Computed values

| Crystal | Symmetry | Theory | Result |
|---|---|---|---|
| Nb14WAl intermetallic | P4/mmm | r2SCAN | CIELAB lightness L* 81; CIE 1976 a* coordinate 5; CIELAB b* 4; chroma C* 6 |
| zinc iridium niobium oxide (ZnIrNbO6) | P4_2nm | r2SCAN | average Zn Bader charge 1.43 e; average Ir Bader charge 2.13 e; average Nb Bader charge 2.88 e; average O Bader charge -1.07 e |
| lithium cerium copper chloride (LiCeCuCl6) | P-1 | r2SCAN | heat of formation -1.83 eV atom⁻¹ |
| B2NiO6Pd | R-3 | r2SCAN+U | effective mass of electrons in the (001) plane 6.5 m0; me*[001] 8.2 m0 |
| MgZr3Ti2 | P4/mmm | r2SCAN | plasma energy 3.60 eV; Fermi velocity vF (rms) 3.21 ×10⁵ m/s; bulk resistivity × electron mean free path 13.3 ×10⁻¹⁶ Ω m²; smallest principal plasma frequency 2.71 eV; maximum plasma energy ħω_p 3.97 eV; product of resistivity and electron mean free path along the most favourable axis 10.6 ×10⁻¹⁶ Ω m² |
| Y2RuZn | Fm-3m | r2SCAN | average Bader volume per Y atom 15.7 Å³; average Bader volume per Ru atom 29.9 Å³; average Bader volume per Zn atom 22.1 Å³ |
| thallium bismuth scandium telluride (Tl3BiSc2Te6) | C2/m | HSE06 | calculated direct gap Eg^dir 1.05 eV; calculated SOC-corrected band gap 0.00 eV |
| Sr3Pt2Sn3 intermetallic | C2/m | r2SCAN | imaginary part of the dielectric constant due to interband transitions at 0.5 eV 50; imaginary part of the dielectric constant due to interband transitions at 0.75 eV 43; imaginary part of the dielectric constant due to interband transitions at 1 eV 31; imaginary part of the dielectric constant due to interband transitions at 1.25 eV 25; imaginary part of the dielectric constant due to interband transitions at 1.5 eV 20; imaginary part of the dielectric constant due to interband transitions at 2 eV 12 |
| AgHgPS4 | Pc | r2SCAN shifted to the HSE06 gap | real part of the refractive index for E ∥ b at 589 nm 2.70; real part of the refractive index at 589 nm with the electric field 15° off the a axis 2.77; principal refractive index at 589 nm (axis inclined 54° to c) 2.78 |
| strontium aluminum germanide (Sr3Al4Ge2) | P-62m | r2SCAN | σ_abs/V for a small spherical nanoparticle in water at λ = 400–700 nm 15 μm²/μm³; σ_abs/V for a small spherical nanoparticle in water at λ = 700–1350 nm 4.6 μm²/μm³ |
| TiGeSi | Fdd2 | r2SCAN | plasma energy 5.15 eV; Fermi velocity vF (rms) 6.41 ×10⁵ m/s; bulk resistivity × electron mean free path 12.9 ×10⁻¹⁶ Ω m²; smallest principal plasma frequency 4.97 eV; maximum plasma energy ħω_p 5.30 eV; product of resistivity and electron mean free path along the most favourable axis 11.3 ×10⁻¹⁶ Ω m² |
| Ti2TaNb | P4/mmm | r2SCAN | magnitude of the Ti spin magnetic moment with spin-orbit coupling 0.95 μB |
| FeNi3Pd12 | P4/mmm | r2SCAN + SOC | orbital magnetic moment of iron with spins along c 0.054 μB; m_orb(Fe) for M ∥ a 0.053 μB |
| CaPdPtGa2 intermetallic | I-4m2 | r2SCAN | reflectance at 450 nm 54 %; reflectance at 550 nm 67 %; reflectance at 633 nm 70 %; reflectance at 650 nm 71 % |
| ruthenium aluminum silicide (Ru4AlSi3) | I4/mmm | r2SCAN | σ_abs/V for a small spherical nanoparticle in water at λ = 400–700 nm 9.4 μm²/μm³; σ_abs/V for a small spherical nanoparticle in water at λ = 700–1350 nm 14 μm²/μm³ |
| K2PbPuSe4 | P2/m | HSE06 | calculated electronic band gap 0.70 eV |
| Sc5Rh6Zn | Immm | r2SCAN | Re(ε) at 633 nm -5.6; imaginary part of the relative permittivity at 633 nm 13 |
| orthorhombic yttrium orthocobaltite | - | r2SCAN+U shifted to the HSE06 gap | direct absorption edge (α = 1 μm⁻¹) 3.28 eV; calculated absorption edge offset above Eg 0.10 eV; direct absorption edge (α = 10 μm⁻¹) 3.48 eV; linear absorption coefficient (direct transitions, 589 nm) 0.00 per μm; maximum theoretical PV efficiency for a 0.5-micrometer-thick absorber (direct absorption only) 2.5 % |
| S3SbSr | C2/m | HSE06 | calculated direct gap Eg^dir 1.03 eV; calculated SOC-corrected band gap 0.90 eV; calculated smallest direct gap including spin–orbit coupling (SOC) 0.99 eV |
| sodium tin phosphide (NaSnP) | P6_3mc | r2SCAN+rVV10 | average Na Bader charge 0.83 e; average Sn Bader charge 0.35 e; average P Bader charge -1.19 e |
| beta-uranyl sulphate | - | r2SCAN | elastic constant C46 5.0 GPa |
| lithium radium hydride (LiRaH3) | Pm-3m | r2SCAN | heat of formation -0.56 eV atom⁻¹ |
| ScNiPt2 intermetallic | P4/mmm | r2SCAN | interband ε2 averaged over 800–2500 nm 23 |
| CaNiCu intermetallic | Cm | r2SCAN | σ_abs/V for a small spherical nanoparticle in water at λ = 400–700 nm 20 μm²/μm³; σ_abs/V for a small spherical nanoparticle in water at λ = 700–1350 nm 6.1 μm²/μm³ |